First-principles data

Within DFT-HSE06, SrFe2O4 [Imma] is found to have a net magnetic moment of 0.00 μB/atom.
Co4PtPdNi2 [Cmmm] (at 10 GPa) was studied in DFT-r2SCAN, where its bulk modulus equals 257 GPa.